Calculated properties

When Mn2Fe(PO4)3 (C2/c) is calculated with r2SCAN+U, the m(Mn) is 3.28 μ_B and the m(Fe) is -4.02 μ_B.